{"compound": "alpha-quartz SiO2", "space_group": "P3221", "system": "F on O's site next to Zr on Si's site, charge +1, C1 symmetry, local vibrational mode: the only one, mainly a stretch of Si-F, in a phonon gap", "method": "r²SCAN", "proportion of the vibrational mode's kinetic energy localised on the fluorine of the defect": 0.32, "mode KE fraction on one Si (1.58 Å from defect F)": 0.31, "kinetic energy fraction of the mode localized on an O atom near the defect": 0.13, "kinetic energy fraction of the mode localized on a Si atom near the defect": 0.07, "inclination to the c axis of the motion of the fluorine atom in the defect [°]": 70}
{"compound": "LaAlO3 perovskite", "system": "epitaxial (001) film, -3% in-plane biaxial strain, I4/mcm symmetry, axes a_pc ≤ b_pc", "method": "PBEsol on r2SCAN+rVV10 geometries", "remark": "this method missed its lab check", "clamped-ion permittivity ε_∞,a": 4.74, "bb component of the electronic dielectric tensor": 4.74, "optical permittivity ε_∞ along c": 4.94}
{"compound": "H-terminated Si(110) (one H per surface Si atom)", "system": "band of the symmetric Mo-O stretch of O bonded to Mo (one mode per cell) at the reacting site after the step Si-H* + MoO2Cl2 → Si-MoO2Cl* + HCl, cell covering 1.3 square nanometres", "method": "rev-vdW-DF2", "remark": "the product may have lower forms", "ν̃_harm [1/cm]": 977}
{"compound": "pristine NiSi(010) in the Pnma setting with b as the smallest lattice parameter", "system": "Sn atom (bonded to 4 Cl, and to Si of the surface) of intact adsorbed SnCl4, θ = 0.89 nm⁻²", "method": "r2SCAN ΔSCF on r2SCAN+rVV10 geometries", "remark": "its lab check passed, but had no case like this; the thin slab distorts; the surface is metastable, as it has a lower form; partly dissociated, with a bond stretched by over 18%; its calibration, in a metal, may not carry over; at best metastable, as a reacted form is lower", "Sn 3d5/2 core-level binding energy relative to E_F (calibrated against one experimental peak) [eV]": 486.53}
{"compound": "pristine ruthenium (0001) substrate", "system": "C atom (in C4H11OSi; bonded to 3 H and C) of reacted SiMe3(OEt) (split into C4H11OSi (on Ru) and CH3 (on Ru)), θ = 0.99 nm⁻²", "method": "r2SCAN ΔSCF on r2SCAN+rVV10 geometries", "remark": "not checked against measurements; other products may be lower; the hole is probably overscreened in this small cell; a charge-transfer final state, so the main line may lie higher", "core-level C 1s binding-energy shift (relative to C bonded to 3 H and C in gaseous SiMe3(OEt), after adding the adsorbate-free surface's work function) [eV]": -0.59, "final-state (screening) part of the C 1s shift (relative to C bonded to 3 H and C in gaseous SiMe3(OEt), after adding the adsorbate-free surface's work function) [eV]": -1.73}
{"compound": "Se–Os pair (neutral atoms, isolated)", "system": "ΔE = E_pair − ΣE_atom, lowest electronic state identified", "method": "scalar-relativistic r2SCAN", "remark": "not checked against measurements", "V(r = 0.35 Å) [eV]": 8837.3, "V(r = 0.4 Å) [eV]": 6045.1, "V(r = 0.45 Å) [eV]": 4264.8, "V(r = 0.5 Å) [eV]": 3052.6, "V(r = 0.6 Å) [eV]": 1593.9, "V(r = 0.7 Å) [eV]": 888.4}
{"compound": "the aqueous cleavage of the Si-N bond of Si(NH2)2F-NHSiH3 (a cluster model of silicon nitride) by HF2⁻ with NH4⁺", "system": "3 further explicit waters, etchant at 1 mol/L, its parts already together, associative path", "method": "ωB97M-V/C-PCM//B3LYP-D4", "remark": "this method missed its lab check; probably overstates the barrier, as another protonated group would leave first; another path, with a much lower barrier, may be taken instead; ωB97M-V's Si-N barriers are far below those from measured etch rates", "overall free-energy barrier ΔG‡ (25 °C, largest climb from the reactants or any earlier minimum) [kJ/mol]": 58.7, "log10 of the Eyring rate constant per bond (s⁻¹) at 25 °C and 1 M preassociated etchant": 2.5}
{"compound": "gas-phase dissociative ionization e⁻ + Ru(cod) → Ru + cod⁺ + 2 e⁻", "system": "cod: 1,5-cyclooctadiene", "method": "PBE0-D3(BJ)//ωB97X-D3(BJ)", "remark": "not checked against measurements; an atom's spin-orbit lowering may be too small", "0 K thermochemical threshold energy [eV]": 11.34}
{"compound": "the gas-phase reaction As(vinyl)3 → AsH(vinyl)2 + C2H2", "method": "transition-state theory on CCSD(T)//PBE0-D3(BJ)", "remark": "not checked against measurements", "base-10 logarithm of the high-pressure limiting rate constant (in s⁻¹) at 200 °C": -25.7, "base-10 logarithm of the high-pressure limiting rate constant (in s⁻¹) at 300 °C": -18.9, "base-10 logarithm of the high-pressure limiting rate constant (in s⁻¹) at 400 °C": -14.2}
{"compound": "baddeleyite (zirconium oxide)", "system": "zirconium-vacancy-assisted migration of zirconium-site hafnium, path: the lowest for long-range travel along one line, charge -4", "method": "GGA-PBEsol", "remark": "a rival form or path lies close; not checked against measurements", "lowest principal component of the activation elastic dipole tensor, transition state minus the orientation average of the ground state (positive if the crystal expands) [eV]": -16.7, "intermediate principal value of the saddle-point elastic dipole tensor relative to the orientation-averaged ground state (positive = expansive) [eV]": -0.1, "highest principal value of the activation elastic dipole tensor (saddle point minus orientation-averaged ground state, positive for expansion) [eV]": 3.8}
{"compound": "HfO2 in the tetragonal P42/nmc structure with Al replacing 6.25% of the cations, charge-balanced by vacancies on 1.56% of the O sites", "system": "epitaxially strained to the (001) plane of the polar phase at +1% biaxial strain, in its own lowest-energy orientation, single Hf30Al2O63 SQS", "method": "GGA-PBEsol", "remark": "not checked against measurements; the tetragonal cell is distorted, and is tetragonal only on average", "shortest pseudocubic lattice parameter [Å]": 5.023, "intermediate edge length of the pseudocubic cell [Å]": 5.048, "longest cell edge in the pseudocubic setting [Å]": 5.271}
{"compound": "bare TiN(100)", "system": "Ga atom (bonded to 3 C, and to N of the surface) of intact adsorbed GaEt3, coverage 0.86 per nm²", "method": "r2SCAN ΔSCF on r2SCAN+rVV10 geometries", "remark": "not checked against measurements; the hole is probably overscreened in this small cell", "core-level Ga 2p3/2 binding-energy shift (relative to Ga bonded to 3 C in gaseous GaEt3, after adding the adsorbate-free surface's work function) [eV]": -2.72, "final-state (screening) part of the Ga 2p3/2 shift (relative to Ga bonded to 3 C in gaseous GaEt3, after adding the adsorbate-free surface's work function) [eV]": -2.14}
{"compound": "surface-hydroxylated m-HfO2(-111) (2.3 OH_t and 2.3 OH_br per nm²)", "system": "C atom (bonded to 3 H and N; one of 2 alike) of intact adsorbed SiMe3(NMe2), θ = 0.76 nm⁻²", "method": "r2SCAN ΔSCF on r2SCAN+rVV10 geometries", "remark": "not checked against measurements", "C 1s binding energy shift vs. C bound to 3 H and N in gas-phase DMATMS [eV]": -0.68, "C 1s XPS binding energy shift due to initial-state effects, relative to C attached to 3 H and N in N-(trimethylsilyl)dimethylamine (TMSDMA) vapor [eV]": 0.63, "screening part of the carbon 1s core-level shift measured from C with 3 H and one N as bonded neighbours in SiMe3(NMe2) vapour [eV]": -1.31}
{"compound": "interstitial N at the metastable form of the coincidence interface of Si-terminated NiSi2(111) with N-terminated TiN(111)", "system": "1 solute per 0.88 nm², 7:12 surface unit cell match, twist angle 10.9°, TiN strain -2.8% and -2.8%", "method": "r²SCAN", "remark": "not checked against measurements; an idealized interface, with no sites tried inside the TiN; the clean interface may be only metastable", "segregation energy of the most favorable segregation site, with respect to an interstitial site in bulk NiSi2 (negative for binding) [eV]": -1.77}
{"compound": "gaseous Hf(OMe)", "system": "name: methoxohafnium", "method": "ωB97M-V//ωB97X-D3(BJ)", "remark": "spin-contaminated", "weight of Hf-centered 5d orbitals in the vertical-ionization hole orbital [%]": 90, "portion of the vertically ionised orbital falling outside the shells occupied in the free atoms [%]": 10, "rms radius of the orbital vacated by ionization without geometry relaxation [Å]": 1.4}
{"compound": "bare RuAl(110)", "system": "Mg atom (bonded to 4 C, and to 2 Ru of the surface) of intact adsorbed MgCp2, coverage 1.00 per nm²", "method": "r2SCAN on r2SCAN+rVV10 geometries", "remark": "partly dissociated, with a bond stretched by over 18%; at best metastable, as a reacted form is lower", "ground-state QTAIM charge of Mg [e]": 1.59, "Bader charge of Mg with the core hole (hole charge included) [e]": 1.51, "adsorbate's uptake of Bader electrons in response to core ionisation (overstates the charge transfer)": 1.08}
{"compound": "pristine α-Al2O3(0001)", "system": "ordered monolayer of the alcohol C12H26O (R-OH → RO* + H*, R = dodecyl, H* on a surface anion), areal density 3.41 nm⁻², 2-molecule supercell", "method": "optB88-vdW on rev-vdW-DF2 geometries", "remark": "this kind of calculation missed its lab check; such changes were mostly too negative", "change in work function after coating, taken as the vacuum-level step with band bending neglected [eV]": 1.03}
{"compound": "Rh2Si", "space_group": "Pnma", "system": "(111) surface, outer planes as cut: Rh/Si/Si/Rh at depths of 0.0/0.1/0.3/0.9 Å, axes: 5.5 × 3.9 × 7.4 Å", "method": "r2SCAN+rVV10//rev-vdW-DF2", "remark": "not checked against measurements", "E_vac − E_F [eV]": 4.98}
{"compound": "gaseous Al(NEt2)", "system": "name: (diethylamido)aluminium", "method": "ωB97M-V//ωB97X-D3(BJ)", "remark": "not checked against measurements", "adiabatic IE [eV]": 7.67}
{"compound": "Ru–Ag pair (neutral atoms, isolated)", "system": "head-on impact, CM-frame energies, lowest electronic state obtained", "method": "scalar-relativistic LDA", "remark": "not checked against measurements", "distance of closest approach at 1 eV [Å]": 1.914, "distance of closest approach at 3 eV [Å]": 1.826, "distance of closest approach at 10 eV [Å]": 1.640, "distance of closest approach at 30 eV [Å]": 1.420, "distance of closest approach at 100 eV [Å]": 1.156, "distance of closest approach at 300 eV [Å]": 0.921}
{"compound": "HCl adsorbed on the Al/Sc termination of Al3Sc(111)", "method": "optB88-vdW//rev-vdW-DF2", "remark": "the same calculation in rev-vdW-DF2 missed its lab check; some starts fell apart, so it may be short-lived", "adsorption energy, with more negative values meaning stronger binding [eV]": -0.38}
{"compound": "intermediate in the aqueous cleavage of the Si-C bond of Si(OH)3-CH2SiH3 (a cluster model of SiC or SiCO) by OH⁻", "system": "3 further explicit waters, etchant at 1 mol/L, associative path; at this point: adduct", "method": "ωB97M-V/SMD//B3LYP-D4", "Wiberg bond index (WBI) for the Si-C bond to the departing group": 0.72, "IAO partial charge of the central Si [e]": 1.77, "IAO charge on the leaving C [e]": -1.11}
{"compound": "reaction of [Co(H2O)6]²⁺ with H2PO4⁻ in water to give [Co(H2PO4)(H2O)5]⁺ and H2O", "system": "ligand, in any protonation state: phosphate", "method": "PBE0-D3(BJ)/SMD//B3LYP-D4 with no outer waters", "remark": "the same calculation in ωB97M-V/SMD missed its lab check; the method's mean absolute error on like measurements is 8.8 log units", "binding constant expressed as log10 K at 25 °C": 5.3}
{"compound": "amorphous Al2O3 on amorphous SiO2", "system": "O vacancy (charge 0; 0.5 Å into the amorphous SiO2 from the interface; nearest its centre are Si at 1.3 Å, Al at 1.5 Å and O at 2.5 Å) in a stack", "method": "PBEsol on HSE06 geometries", "remark": "atoms' shifts narrowly missed their lab check; one small model of the interface", "initial-state ΔBE(O 1s) due to the defect (single atom, highest ΔBE of 3 site types 2.6 Å from defect center) [eV]": 0.20, "O 1s ΔBE due to the defect (initial state, single atom, r = 2.7 Å from the defect centre) [eV]": 0.01, "defect-induced O 1s BE shift without final-state effects (one atom 2.9 Å from the defect center, lower signed value of the 2 site types there) [eV]": 0.02, "initial-state ΔBE(O 1s) due to the defect (single atom, higher ΔBE of 2 site types 2.9 Å from defect center) [eV]": 0.22, "Al 2p ΔBE due to the defect (initial state, single atom, r = 3.2 Å from the defect centre) [eV]": -0.06, "Al 2p ΔBE due to the defect (initial state, single atom, r = 3.3 Å from the defect centre) [eV]": 0.03}
{"compound": "non-crystalline Ga-Zn oxide of metal composition Ga:Zn = 1:5", "system": "O atom (bonded to 1 Ga and 2 Zn; 2.85 Å from the defect) at interstitial H (charge +1; as a hydroxyl; nearest metals Zn at 2.4 Å, Zn at 2.5 Å, Zn at 2.5 Å, Zn at 2.6 Å and Zn at 2.6 Å)", "method": "r²SCAN", "remark": "not checked against measurements; a learned potential made the glass; without the cell's charged background, about 0.2 eV higher per unit of positive charge; with the core hole its sign may differ", "initial-state oxygen 1s core-electron binding energy minus its mean value in the film without defects [eV]": -0.33, "initial-state ΔBE(O 1s) vs. the same atom without the defect [eV]": 0.08}
{"compound": "palladium triphosphide", "space_group": "Im-3, cubic", "system": "r2SCAN-relaxed structure", "method": "r²SCAN", "areal ballistic conductance for transport normal to the (001) plane [×10¹⁵ S/m²]": 0.305, "areal ballistic conductance for transport normal to the (110) plane [×10¹⁵ S/m²]": 0.304, "areal ballistic conductance for transport normal to the (111) plane [×10¹⁵ S/m²]": 0.306}
{"compound": "monoclinic (P21/c) Hf0.5Zr0.5O2 with Ca on 6.25% of the cation sites and compensating vacancies on 3.12% of the O sites", "system": "clamped to the polar phase's (111) plane at +2% biaxial strain, in its own lowest orientation, one quasi-random Hf15Zr15Ca2O62 cell", "method": "r2SCAN+rVV10", "ECN(Ca)": 5.8, "average bond length l_av of Ca [Å]": 2.290, "ECN(Hf)": 6.6, "average bond length l_av of Hf [Å]": 2.120, "ECN(Zr)": 6.5, "average bond length l_av of Zr [Å]": 2.132}
{"compound": "bimolecular gas-phase exchange ZrCl4 + SiH2Cl2 → ZrHCl3 + SiHCl3", "method": "transition-state theory with Eckart tunneling on r2SCAN-D4//ωB97X-D3(BJ)", "remark": "not checked against measurements; a lower saddle may exist", "log10 of the high-pressure-limit rate constant (cm³ molecule⁻¹ s⁻¹) at 100 °C": -28.9, "log10 of the high-pressure-limit rate constant (cm³ molecule⁻¹ s⁻¹) at 200 °C": -25.9, "log10 of the high-pressure-limit rate constant (cm³ molecule⁻¹ s⁻¹) at 300 °C": -23.9, "log10 of the high-pressure-limit rate constant (cm³ molecule⁻¹ s⁻¹) at 400 °C": -22.5}
{"compound": "the gas-phase dissociative ionization e⁻ + Rh(acac)(chd) → Rh(chd) + acac⁺ (rearranged) + 2 e⁻", "system": "acac: acetylacetonato, chd: 1,3-cyclohexadiene", "method": "ωB97M-V//ωB97X-D3(BJ)", "remark": "not checked against measurements", "0 K thermochemical threshold energy [eV]": 12.69}
{"compound": "[VO(C3H2O4)(OH)(H2O)2] species in an aqueous medium", "system": "distorted octahedral, singlet, ligand bound by 2 carboxyl O; ligand, in any protonation state: malonate", "method": "B3LYP-D4/C-PCM with no outer waters", "shortest vanadium–carboxyl oxygen bond length [Å]": 1.867, "longest bonded V–O(carboxy) distance [Å]": 1.956, "V–O distance (terminal oxo) [Å]": 1.566, "bond length R(V–OH) [Å]": 1.783, "shortest V–OH2 bond length [Å]": 2.104, "max. vanadium–water bond length r(V–O_w) [Å]": 2.364}
{"compound": "clean (110) surface of tungsten", "system": "reaction Si(nBu)(OH)3 → C4H11O3Si* + H* (by O-H scission; Si(nBu)(OH)3 = butyltrihydroxysilane), cell footprint 1.13 nm²", "method": "optB88-vdW//r2SCAN+rVV10", "remark": "not checked against measurements", "reaction energy before product desorption, relative to the separated reactants, with the surface annealed [eV]": -3.10}
{"compound": "ordinary oxygen site in the vicinity of the interface of amorphous HfO2 on amorphous InGa3Zn2O8", "system": "4.0 Å into the amorphous InGa3Zn2O8 from interface 2, total charge +1, reaction: O-H → H on another O, sought towards the channel's middle", "method": "r2SCAN + harmonic transition-state theory", "remark": "one path at one site in one model; may include a change elsewhere in the stack; only H's modes are counted, with one too many at the saddle; no tunnelling; not checked against measurements", "k_H/k_D for the forward reaction at 125 °C": 1.4, "k_H/k_D for the forward reaction at 400 °C": 1.2}